DFT results

TlLa3C (Pm-3m, #221), r2SCAN structure | LAK + Boltzmann transport with a constant mean free path (remark: the same calculation in r2SCAN missed its lab check) | 1/(e·abs(mean R_H)) at 295 K 0.841 ×10²² cm⁻³ | Hall mobility μ_H at 295 K per nanometer of mean free path 1.78 cm2/V·s